[r2SCAN+rVV10] RbLaS2 [R-3m, no. 166]: calculated density = 3.95 g/cc, formation energy with respect to competing phases = -144 meV per atom, cohesive energy of the solid = 4.99 eV per atom
[r2SCAN+rVV10] KSbSe2 [C2/c]: ΔE_f = -0.81 eV per atom
[r2SCAN meta-GGA] LaNiSb [P6_3/mmc, no. 194]: modulus of rigidity (G) = 34 GPa, Young modulus = 91 GPa
[r2SCAN meta-GGA] Dy4Se7 [P-4m2, no. 115] (remark: 4f levels left out): calculated E_gap = 0.00 eV
[r2SCAN meta-GGA] Sr6YCu3 [P-3m1]: calculated density = 3.36 g/cc, formation energy with respect to competing phases = -8 meV per atom, cohesive energy of the solid = 2.75 eV per atom, electronic DOS g(E_F) = 0.55 per eV per atom
[GGA-PBE] NaFe2Ge2 [I4/mmm, no. 139]: calculated density = 5.77 g/cc, formation energy with respect to competing phases = 115 meV per atom, cohesive energy of the solid = 3.70 eV per atom, electronic DOS g(E_F) = 0.54 per eV per atom
[HSE06 hybrid DFT] Sr2RhH5 [Pmn2_1, no. 31]: calculated E_gap = 1.39 eV
[HSE06 hybrid DFT] Ba2TaBN4 [I-4, no. 82]: calculated E_gap = 2.46 eV
[HSE06 hybrid DFT] Sr5NbN5 [Pbcm, no. 57] (remark: without LO-TO splitting): highest-frequency Γ mode without LO–TO splitting = 793 cm^-1
[GGA-PBE] MgOsB [Fddd]: ΔE_f = -0.15 eV per atom
[GGA-PBE] CaB2O3F2 [P31m, no. 157]: total magnetic moment per atom = 0.00 μ_B/atom
[r2SCAN+rVV10] Fr2ZrAs2 [Cmc2_1, no. 36]: ΔE_f = -0.68 eV per atom
[r2SCAN linear response, Monte Carlo] lithium iron(III) oxide (LiFeO2) [Pmc2_1, no. 26]: T_N (linear response) = 695 K [experiment: LiFeO2 (tetragonal, I41/amd): Néel temperature 315 K (approximate)]
[HSE06 hybrid DFT] HfSnO4 [P2/c, no. 13]: total magnetic moment per atom = 0.00 μ_B/atom
[PBE+U] CaMn2TeCl4 [P-3m1]: volume = 29.4 Å³/atom
[r2SCAN meta-GGA] PbBiVO5 [C2/m, no. 12]: calculated density = 7.46 g/cc, formation energy with respect to competing phases = 9 meV per atom, cohesive energy of the solid = 4.93 eV per atom
[HSE06 hybrid DFT] ordered K0.5Li0.5PS3 [P1, no. 1]: calculated E_gap = 3.57 eV
[optB86b-vdW] Th2TeI2 [R-3m, no. 166]: total magnetic moment per atom = 0.00 μ_B/atom
[r2SCAN+rVV10] CsCaCl3 [R-3c]: calculated density = 3.00 g/cc, formation energy with respect to competing phases = -19 meV per atom, cohesive energy of the solid = 4.08 eV per atom [experiment: CsCaCl3 (Pm-3m): density 2.9 g/cm³]
[HSE06 hybrid DFT] LiBaAgS2 [I-4m2, no. 119]: volume = 21.6 Å³/atom
[DD-RSH-CAM] MgS4 [C2, no. 5]: calculated DD-RSH-CAM minimum direct gap minus fundamental gap = 0.47 eV
[r2SCAN meta-GGA] TaCo2Ni7 [P4/nmm] (remark: the magnetic order is undecided): maximum on-site magnetic moment = 2.09 μB, saturation magnetisation μ_0M_s = 0.66 T, abs(P(E_F)) = 58 %, energetic preference for ferromagnetism over the lowest-lying alternative ordering = 0.0 meV per magnetic atom
[r2SCAN meta-GGA] RbNiFeF6 [Imma, no. 74]: ΔE_f = -2.63 eV per atom
[r2SCAN+rVV10] Zn3In2S6 [P3m1, no. 156]: calculated density = 4.38 g/cc, formation energy with respect to competing phases = 78 meV per atom, cohesive energy of the solid = 3.43 eV per atom [experiment: Zn3In2S6 (hexagonal): density 4.23 g/cm³]
[r2SCANh] Li4Cu2Se3 [I-4m2, no. 119]: total magnetic moment per atom = 0.00 μ_B/atom
[r2SCAN meta-GGA] SrPd5H6 [P3m1]: mean binding energy of hydrogen in the compound = 0.16 eV per atom, (V_filled − V_empty)/V_empty for H insertion = 21.3 %, E_hull of the fully H-depleted phase (that phase excluded from the hull) = -15 meV per atom, energy above hull (E_hull) of the H-free host framework = -15 meV per atom, average binding energy per H atom = 0.16 eV
[GGA-PBE] CsTaBr6 [R-3]: total magnetic moment per atom = 0.00 μ_B/atom
[DD-r2SCANH with spin-orbit coupling] LiCu2VO4 [Pmn2_1, no. 31]: calculated E_gap = 2.30 eV
[rev-vdW-DF2] TaSeS [P6_3mc, no. 186]: calculated density = 7.75 g/cc, formation energy with respect to competing phases = 6 meV per atom, electronic DOS g(E_F) = 0.91 per eV per atom
[r2SCAN meta-GGA] BaFe2S3 [Cmcm, no. 63]: calculated density = 4.23 g/cc, cohesive energy of the solid = 4.61 eV per atom
[r2SCAN+rVV10] CsK2ScV2O8 [P-3m1]: ΔE_f = -2.84 eV per atom
[r2SCAN meta-GGA] Li2Ti3O6 [C2, no. 5] (remark: the magnetic order is undecided): total magnetic moment per atom = 0.00 μ_B/atom